Simulation summary

| compound | symmetry | system | method | remark | result |
|---|---|---|---|---|---|
| the gas-phase ion-pair formation e⁻ + MoF(NH2) → Mo(NH2)⁺ + F⁻ + e⁻ | - | - | ωB97M-V//ωB97X-D3(BJ) | not checked against measurements | minimum energy thermochemically required for the reaction at 0 K 9.00 eV |
| zinc(II) oxide | - | Ag hopping between interstitial positions, path: the lowest for long-range travel within one plane, charge +1 | r²SCAN | a rival form or path lies close; not checked against measurements | activation energy for migration under hydrostatic strain, volume change -1.5% 0.484 eV; activation energy for migration under hydrostatic strain, volume change +1.5% 0.396 eV; hopping barrier for (001) biaxial strain of -2% 0.529 eV; hopping barrier for (001) biaxial strain of +2% 0.353 eV; Em under [100] uniaxial stress at -1% strain (most favourable orientation) 0.453 eV; Em under [100] uniaxial stress at +1% strain (most favourable orientation) 0.428 eV |
| RhAl | Pm-3m | Pt on Rh's site at the antiphase boundary on (110), with a shift of 1/2[1-11], after sliding sideways from the ideal structure | r²SCAN | not checked against measurements | E_seg at the site nearest the fault plane, negative for binding -0.758 eV |
| gas-phase reaction Nb(CH3)3Cl2 → Nb(CH3)3Cl + Cl | - | - | a collision-limit estimate on CCSD(T)//PBE0-D3(BJ) with Lindemann falloff | not checked against measurements | upper-limit log10 k (k in s⁻¹) at 300 °C with 100 Pa of N₂ as bath gas -15.6 |
| hydrogen impurity at the CSL Σ5 (210)[001] symmetric tilt boundary in fcc rhodium | - | 1 solute atom per 0.81 nm² | PBEsol | the same calculation in r2SCAN missed its lab check | minimum segregation energy over all sites, relative to an interstitial site in bulk Rh (negative if bound) -0.47 eV |
| Sc(acac)3 adsorbed on Al/Sc-terminated Al3Sc(111) | - | acac: acetylacetonate | r2SCAN+rVV10//rev-vdW-DF2 | the same calculation in rev-vdW-DF2 missed its lab check | adsorbate binding energy (negative = attractive) -3.10 eV; formation energy w.r.t. Sc(s) + CH₄(g) + H₂O(g) + H₂(g) 8.75 eV |
| amorphous InGaZnO4 | - | O atom (bonded to 4 Zn; 3.06 Å from the defect) at an O vacancy (charge +2; the missing O was bonded to 1 In, 1 Ga and 1 Zn; nearest metals Zn at 2.3 Å, In at 2.6 Å, Ga at 2.7 Å, Zn at 3.2 Å and In at 3.4 Å) | r²SCAN | such values missed their lab check; a learned potential made the glass | nuclear quadrupole coupling constant C_Q of ¹⁷O -2.59 MHz; EFG tensor asymmetry 0.82 |
| single Mo adatom on Ta(110) with Al in a quarter of its top layer | - | - | r2SCAN+rVV10 | the added element's arrangement is assumed | nearest-neighbor Ta distance at the lowest-energy site 2.43 Å; height h at the preferred adsorption site, above the top atom of the clean surface 1.35 Å; Bader charge at the most stable site -1.05 e; abs(ms) of the adatom from Hirshfeld partitioning, lowest-energy adsorption site 0.00 Bohr magnetons |
| Ru(0001) slab with an ordered (2×2) overlayer of O adatoms in threefold hcp positions (¼ monolayer) | - | C atom (bonded to 3 H and O; one of 4 alike) of intact adsorbed Hf(OMe)4, 0.99 nm⁻² coverage | RPBE ΔSCF on r2SCAN+rVV10 geometries | not checked against measurements | core-level C 1s binding-energy shift (relative to C bonded to 3 H and O in gaseous Hf(OMe)4, after adding the adsorbate-free surface's work function) -0.99 eV |
| aqueous-phase [VF(H₂O)₅]2+ | - | octahedral, spin multiplicity 3 | ωB97M-V/SMD//B3LYP-D4 with no outer waters | - | WBI(V–F) 0.70; minimum vanadium–water Wiberg bond index 0.32; highest Wiberg bond index (WBI) between V and a coordinated water molecule 0.38 |
| gaseous RhF2 | - | name: rhodium difluoride | B2GP-PLYP-D3(BJ)//ωB97X-D3(BJ) | the doublet is spin-contaminated, so the true gap may differ much | electronic energy of the S = 1/2 state relative to the S = 3/2 state 0.49 eV |
| indium and tantalum co-doped o-HfO₂ (Pbcn), dopant contents 3.12% In and 3.12% Ta of cation sites | - | zero pressure, one Hf₃₀InTaO₆₄ SQS | PBEsol | not checked against measurements | energy above the polar orthorhombic phase (Pca2_1) 52.3 meV per formula unit |
| SiF₃(OSiH₃)(aq) + H₃PO₄(aq) → SiF₃(OP(O)(OH)₂)(aq) + SiH₃(OH)(aq) | - | 1 mol dm⁻³ in pure water, undissociated forms, no explicit solvent | ωB97M-V/SMD//B3LYP-D4 | checked against only a few measurements | reaction Gibbs energy ΔrG at 25 °C 25.9 kJ/mol; ΔE_rxn (electronic) 24.5 kJ/mol |
| orthorhombic zirconium disilicide | Cmcm | Ti substituting for Si in an off-center position, Si 4c site with nearest-neighbor Si at 2.39 Å | LAK + defect scattering theory | not checked against measurements | orientationally averaged specific residual resistivity (dilute limit) 22.8 μΩ cm per at.% |
| monoclinic HfO2 | P21/c | interstitial C, net spin 1 μB at charge -3 and 0 μB at charge -4, in a metastable form at charge -3 | DD-r2SCAN | one charge is never the lowest (negative U); the same atoms are lower as another defect; an unsure charge correction; such values missed their lab check | Franck–Condon shift dFC in charge state -3, from the geometry of charge state -4 1.25 eV; mean number of phonons emitted (Huang–Rhys factor) on relaxing in charge state -3 from the charge -4 geometry 45; effective vibrational quantum ħΩ at charge -3 along the generalized coordinate Q between charge states -3 and -4 23 meV; Franck–Condon shift dFC in charge state -4, from the geometry of charge state -3 1.37 eV; mean number of phonons emitted (Huang–Rhys factor) on relaxing in charge state -4 from the charge -3 geometry 47; effective vibrational quantum ħΩ at charge -4 along the generalized coordinate Q between charge states -3 and -4 25 meV |
| α-quartz silicon dioxide | P3₂21 | C_O-Kᵢ pair, charge 0, C1 symmetry, local vibrational mode: the highest of 2, in a phonon gap | r²SCAN | its lab check passed, but had no case like this | harmonic frequency 982 cm-1; harmonic vibrational wavenumber after ¹²C → ¹³C isotopic substitution of the defect's C 953 cm-1 |